binding of HO2⁻ to [Cu(HO2)(H2O)4]⁺ in water to form [Cu(HO2)2(H2O)3] and H2O, ligand, in any protonation state: peroxide by PBE0-D3(BJ)/SMD//B3LYP-D4 with 12 explicit outer waters (remark: the same calculation in ωB97M-V/SMD missed its lab check; the method's mean absolute error on like measurements is 2.2 log units) -> log10 of the binding constant at 25 °C 3.6
reaction [Ru(H2O)6]²⁺ + C2H8N2 ⇌ [Ru(C2H8N2)(H2O)4]²⁺ + 2 H2O in aqueous solution, ligand, in any protonation state: ethylenediamine by DLPNO-CCSD(T)/CBS//B3LYP-D4 plus ωB97M-V/SMD solvation with no outer waters (remark: the same calculation in ωB97M-V/SMD missed its lab check; the method's mean absolute error on like measurements is 9.5 log units) -> log10 of the binding constant at 25 °C 24.2
aqueous complexation of [Fe(H2O)6]³⁺ with the dianion C6H4O2²⁻ yielding [Fe(C6H4O2)(H2O)4]⁺ plus 2 H2O, ligand, in any protonation state: catecholate by r²SCAN-D4/SMD//B3LYP-D4 with no outer waters (remark: the same calculation in ωB97M-V/SMD missed its lab check; the method's mean absolute error on like measurements is 8.8 log units; a ligand is largely a radical, so the oxidation state is only formal) -> log10 of the binding constant at 25 °C 51.8
the aqueous equilibrium [La(H2O)9]³⁺ + F⁻ ⇌ [LaF(H2O)8]²⁺ + H2O by ωB97M-V/C-PCM//B3LYP-D4 with no outer waters (remark: the same calculation in ωB97M-V/SMD missed its lab check) -> log10 of the binding constant at 25 °C 18.7
complex formation equilibrium NH3 + [Mg(H2O)6]²⁺ ⇌ [Mg(NH3)(H2O)5]²⁺ + H2O in aqueous medium by r²SCAN-D4/SMD//B3LYP-D4 with 12 explicit outer waters (remark: the same calculation in ωB97M-V/SMD missed its lab check; the method's mean absolute error on like measurements is 1.9 log units) -> log10 of the binding constant at 25 °C 1.5
complex formation equilibrium NH3 + [Ru(H2O)6]²⁺ ⇌ [Ru(NH3)(H2O)5]²⁺ + H2O in aqueous medium by ωB97M-V/C-PCM//B3LYP-D4 with no outer waters (remark: the same calculation in ωB97M-V/SMD missed its lab check) -> log10 of the binding constant at 25 °C 9.4
the aqueous equilibrium [Cu(H2O)6]²⁺ + CH3S⁻ ⇌ [Cu(CH3S)(H2O)4]⁺ + 2 H2O, ligand, in any protonation state: methanethiolate by ωB97M-V/SMD//B3LYP-D4 with no outer waters (remark: this method missed its lab check; the method's mean absolute error on like measurements is 8.1 log units) -> log10 of the binding constant at 25 °C 20.6, standard Gibbs energy of reaction at 25 °C -117.5 kJ/mol
stepwise complex formation [MoCl5(H2O)]⁻ + Cl⁻ ⇌ [MoCl6]²⁻ + H2O in water by ωB97M-V/SMD//B3LYP-D4 with 12 explicit outer waters (remark: this method missed its lab check; the method's mean absolute error on like measurements is 1.8 log units; a species may have a lower form) -> log10 of the binding constant at 25 °C -5.4, standard Gibbs energy of reaction at 25 °C 31.0 kJ/mol
ligand exchange [Ce(H2O)8]³⁺ + F⁻ → [CeF(H2O)7]²⁺ + H2O in water by ωB97M-V/C-PCM//B3LYP-D4 with no outer waters (remark: the same calculation in ωB97M-V/SMD missed its lab check) -> log10 of the binding constant at 25 °C 24.5
reaction [Cd(H2O)7]²⁺ + C2H3N3 ⇌ [Cd(C2H3N3)(H2O)5]²⁺ + 2 H2O in aqueous solution, ligand, in any protonation state: 1,2,4-triazole by r²SCAN-D4/SMD//B3LYP-D4 with no outer waters (remark: the same calculation in ωB97M-V/SMD missed its lab check; the method's mean absolute error on like measurements is 8.8 log units) -> log10 of the binding constant at 25 °C 1.0
ligand exchange [ZrF(H2O)7]³⁺ + F⁻ → [ZrF2(H2O)6]²⁺ + H2O in water by r²SCAN-D4/SMD//B3LYP-D4 with 12 explicit outer waters (remark: the same calculation in ωB97M-V/SMD missed its lab check; the method's mean absolute error on like measurements is 1.9 log units) -> log10 of the binding constant at 25 °C 8.4
aqueous-phase ligand exchange [Cu(H2O)4]⁺ + C5H7NO4²⁻ → [Cu(C5H7NO4)(H2O)]⁻ + 3 H2O, ligand, in any protonation state: L-glutamate by ωB97M-V/C-PCM//B3LYP-D4 with no outer waters (remark: the same calculation in ωB97M-V/SMD missed its lab check) -> log10 of the binding constant at 25 °C 16.3
stepwise complex formation equilibrium [AgI(H2O)] + I⁻ ⇌ [AgI2]⁻ + H2O in aqueous medium by ωB97M-V/C-PCM//B3LYP-D4 with no outer waters (remark: the same calculation in ωB97M-V/SMD missed its lab check) -> log10 of the binding constant at 25 °C 8.8
addition of one CH3S⁻ ligand to [Cu(H2O)4]⁺ in water to form neutral [Cu(CH3S)(H2O)2] with loss of 2 H2O, ligand, in any protonation state: methanethiolate by DLPNO-CCSD(T)/CBS//B3LYP-D4 plus ωB97M-V/SMD solvation with no outer waters (remark: the same calculation in ωB97M-V/SMD missed its lab check; the method's mean absolute error on like measurements is 9.5 log units) -> log10 of the binding constant at 25 °C 23.8
the aqueous equilibrium [FeCl3(H2O)3] + Cl⁻ ⇌ [FeCl4]⁻ + 3 H2O by LC-ωPBE-D3(BJ)/SMD//B3LYP-D4 with no outer waters (remark: the same calculation in ωB97M-V/SMD missed its lab check; the method's mean absolute error on like measurements is 8.8 log units) -> log10 of the binding constant at 25 °C 14.2
reaction [In(H2O)6]³⁺ + HO2⁻ ⇌ [In(HO2)(H2O)5]²⁺ + H2O in aqueous solution, ligand, in any protonation state: peroxide by ωB97M-V/SMD//B3LYP-D4 with 12 explicit outer waters plus a DLPNO-CCSD(T) correction found without them (remark: the same calculation in ωB97M-V/SMD missed its lab check; the method's mean absolute error on like measurements is 2.3 log units) -> log10 of the binding constant at 25 °C 8.7
addition of one C5H7O2⁻ ligand to [Ag(H2O)4]⁺ in water to form neutral [Ag(C5H7O2)(H2O)2] with loss of 2 H2O, ligand, in any protonation state: acetylacetonate by PBE0-D3(BJ)/SMD//B3LYP-D4 with 12 explicit outer waters (remark: the same calculation in ωB97M-V/SMD missed its lab check; the method's mean absolute error on like measurements is 2.2 log units) -> log10 of the binding constant at 25 °C 4.4
aqueous complexation of [Al(H2O)6]³⁺ with the dianion C4H5NO4²⁻ yielding [Al(C4H5NO4)(H2O)3]⁺ plus 3 H2O, ligand, in any protonation state: iminodiacetate by LC-ωPBE-D3(BJ)/SMD//B3LYP-D4 with no outer waters (remark: the same calculation in ωB97M-V/SMD missed its lab check; the method's mean absolute error on like measurements is 8.8 log units) -> log10 of the binding constant at 25 °C 32.4
[Cd(H2O)7]²⁺(aq) + F⁻(aq) ⇌ [CdF(H2O)5]⁺(aq) + 2 H2O by ωB97M-V/C-PCM//B3LYP-D4 with no outer waters (remark: the same calculation in ωB97M-V/SMD missed its lab check) -> log10 of the binding constant at 25 °C 14.8
stepwise complex formation [RuF5(H2O)]⁻ + F⁻ ⇌ [RuF6]²⁻ + H2O in water by ωB97M-V/C-PCM//B3LYP-D4 with no outer waters (remark: the same calculation in ωB97M-V/SMD missed its lab check) -> log10 of the binding constant at 25 °C 14.3
aqueous equilibrium [In(H2O)6]³⁺ + C6H4N3⁻ ⇌ [In(C6H4N3)(H2O)6]²⁺, ligand, in any protonation state: benzotriazole by LC-ωPBE-D3(BJ)/SMD//B3LYP-D4 with no outer waters (remark: the same calculation in ωB97M-V/SMD missed its lab check; the method's mean absolute error on like measurements is 8.8 log units) -> log10 of the binding constant at 25 °C 9.3
aqueous complexation of [Ru(H2O)6]³⁺ with the dianion C4H5NO4²⁻ yielding [Ru(C4H5NO4)(H2O)3]⁺ plus 3 H2O, ligand, in any protonation state: L-aspartate by r²SCAN-D4/SMD//B3LYP-D4 with no outer waters (remark: the same calculation in ωB97M-V/SMD missed its lab check; the method's mean absolute error on like measurements is 8.8 log units) -> log10 of the binding constant at 25 °C 45.1
reaction [Ni(H2O)6]²⁺ + CHN4⁻ ⇌ [Ni(CHN4)(H2O)5]⁺ + H2O in aqueous solution, ligand, in any protonation state: tetrazolate by ωB97M-V/SMD//B3LYP-D4 with 12 explicit outer waters (remark: this method missed its lab check; the method's mean absolute error on like measurements is 1.8 log units) -> log10 of the binding constant at 25 °C 3.5, standard Gibbs energy of reaction at 25 °C -19.7 kJ/mol
[Cu(NH3)5]²⁺ + NH3 = [Cu(NH3)6]²⁺ (aqueous) by PBE0-D3(BJ)/SMD//B3LYP-D4 with no outer waters (remark: the same calculation in ωB97M-V/SMD missed its lab check; the method's mean absolute error on like measurements is 8.8 log units) -> log10 of the binding constant at 25 °C -2.1